formula & symmetry & functional & result \\
\hline
CuTeF6 & P-1 & DFT-r2SCAN & volume 14.4 Å3/atom \\
LiAgOsBr6 & P-31c & r²SCAN+rVV10 & conduction-band density-of-states effective mass 5.3 m₀; conduction band effective density of states N$_c$ at 300 K 3.1e+20 cm⁻³; ΔE to next CB (same spin) 0.02 eV; valence-band hole effective mass 3.5 m₀; hole density-of-states effective mass 3.4 m₀; N$_V$ (300 K) 1.6e+20 cm⁻³ \\
rhombohedral Ti$_2$SnP (titanium tin phosphide) & No. 160 & DFT-r2SCAN & avg. Bader vol. (Ti) 11.3 Å³; avg. Bader vol. (Sn) 28.2 Å³; avg. Bader vol. (P) 21.1 Å³ \\
rhombohedral Tl$_3$UNp$_3$S$_8$ (thallium uranium neptunium sulfide) & No. 166 & DFT-HSE06 & computed minimum direct band gap 1.42 eV \\
cubic Co-Ni compound Co$_7$Ni$_9$ & No. 221 & DFT-r2SCAN & magnetization M 1.28 μB per atom \\
rhombohedral Hf-Nb-Co compound Hf$_3$NbCo$_8$ & No. 160 & DFT-r2SCAN & G-modulus 87.2 GPa; Young's modulus 227 GPa; Poisson's ratio ν 0.30; density 11.3 g/cm³; bulk modulus B 190 GPa; Ranganathan–Ostoja-Starzewski anisotropy index 0.24 \\
tetragonal TlCrBrCl$_2$ & No. 123 & r²SCAN+U+rVV10 & avg. Bader vol. (Tl) 30.6 Å³; avg. Bader vol. (Cr) 11.1 Å³; avg. Bader vol. (Br) 31.0 Å³; avg. Bader vol. (Cl) 26.9 Å³ \\
LiNpO2(PO4) & P-1 & DFT-r2SCAN & CBM effective mass 10.00 m₀ \\
orthorhombic BaGaO(BO$_3$) & No. 56 & DFT-r2SCAN & energy spacing of the two uppermost valence bands 0.00 eV \\
Ca2PtO4 & Pbca & DFT-r2SCAN & energy above the hull (EAH) 36 meV per atom; cohesive energy 5.21 eV/atom; density 6.35 g/cm³; heat of formation with spin-orbit effects included -2.189 eV/atom \\
rhombohedral S$_8$Sc$_3$Tl$_4$U & R$\bar{3}$m, #166 & DFT-r2SCAN & maximum integrated spin magnetization within an atomic sphere 2.31 μB \\
Ir2B3 & P63/mmc & DFT-r2SCAN & L* (CIELAB colour) 78; CIE a* -1; CIELAB b* 2; chroma C* 3 \\
monoclinic AgC$_4$O$_2$Br$_2$ & No. 14 & r²SCAN+rVV10 & electron effective mass m* along a direction tilted 16° from the reciprocal axis a* 0.74 m₀; electron effective mass at 16° from the c axis 2.2 m₀; effective mass of electrons along the crystallographic b axis 2.8 m₀ \\
monoclinic AgCuCl$_4$ (silver copper chloride) & No. 15 & r²SCAN+rVV10 & formation enthalpy -0.68 eV/atom \\
Rh5Al2Si & Pbam & DFT-r2SCAN & reflectance at a wavelength of 450 nm 60 %; reflectance at a wavelength of 550 nm 60 %; reflectance at a wavelength of 633 nm 58 %; reflectance at a wavelength of 650 nm 58 % \\
orthorhombic Ba-Sr-Ga compound BaSr$_4$Ga$_2$ & No. 65 & DFT-r2SCAN & plasma frequency 1.81 eV; Fermi-surface rms average of v$_F$ 2.66 ×10⁵ m/s; ρλ 46.1 ×10⁻¹⁶ Ω m²; minimum unscreened plasma frequency 1.69 eV; maximum plasma energy ħω_p 1.91 eV; ρ × λ (best axis) 41.7 ×10⁻¹⁶ Ω m² \\
tetragonal Ba$_2$Pd$_3$InSb$_4$ (barium palladium indium antimonide) & No. 115 & r²SCAN+rVV10 & Ba 5d contribution to N(E$_F$) in states per eV per Ba atom 0.24; Pd 4d contribution to N(E$_F$) in states per eV per Pd atom 0.30; In 5s contribution to N(E$_F$) in states per eV per In atom 0.15; In 5p contribution to N(E$_F$) in states per eV per In atom 0.14; Sb 5s contribution to N(E$_F$) in states per eV per Sb atom 0.044; Sb 5p contribution to N(E$_F$) in states per eV per Sb atom 0.42 \\
Ba5Dy8Zn4O21 & I4/m & DFT-r2SCAN & hole eff. mass (ab plane) 4.9 m₀; effective mass of holes in the c direction 0.61 m₀ \\
trigonal AgInAs$_2$Se$_6$ & No. 163 & r²SCAN+rVV10 & average Bader charge of Ag 0.37 e; average Bader charge of In 1.20 e; average Bader charge of As 0.50 e; average Bader charge of Se -0.43 e \\
orthorhombic Y$_4$AlTe (yttrium aluminum telluride) & No. 62 & DFT-r2SCAN & magnetization M 0.06 μB per atom \\
monoclinic Sc$_6$Ge$_2$PTe$_3$ & No. 12 & DFT-r2SCAN & density of states at the Fermi energy 0.24 per eV per atom \\
tetragonal Cs$_2$NiF$_5$ (cesium nickel fluoride) & No. 123 & r²SCAN+U & C$_{11}$ 43.7 GPa; C$_{12}$ 6.5 GPa; C$_{13}$ 18.9 GPa; C$_{33}$ 76.1 GPa; C$_{44}$ 17.5 GPa; C$_{66}$ 7.3 GPa \\
cubic Ba-Sr-Au compound Ba$_2$Sr$_6$Au & No. 225 & DFT-r2SCAN & V$_{zz}$ at the Ba nucleus 0.00 ×10²¹ V/m²; V$_{zz}$ at the Au nucleus 0.00 ×10²¹ V/m² \\
monoclinic Mg-Ni-Ga compound Mg$_4$Ni$_2$Ga$_3$ & No. 12 & DFT-r2SCAN & absorptive part of the interband relative permittivity at 0.5 eV 84; absorptive part of the interband relative permittivity at 0.75 eV 47; absorptive part of the interband relative permittivity at 1 eV 39; absorptive part of the interband relative permittivity at 1.25 eV 30; absorptive part of the interband relative permittivity at 1.5 eV 23; absorptive part of the interband relative permittivity at 2 eV 17 \\